First-principles data

Compound  Space group  System  Theory  Density of states within about 0.4 eV of the Fermi level [states/eV per atom]
TiFe3C  Pm-3m  Nb substituting for Ti, 1 in 8  HSE06  0.238